Calculated properties

According to r2SCAN meta-GGA, Ra2NaIO6 in No. 225 has a computed energy band gap of 3.09 eV.
At the r2SCAN meta-GGA level, CoBr2 in No. 122 shows a mass density of 4.04 g/cm3, an energy above the lowest-energy combination of other phases of 6 meV atom⁻¹ and a cohesive energy (E_coh) of 3.10 eV per atom. In experiments on CoBr2 (P-3m1), the cohesive energy is 2.99 eV per atom (heats of formation). In experiments on CoBr2 (hexagonal, P-3m1), the density is 4.909 g/cm³ (298 K).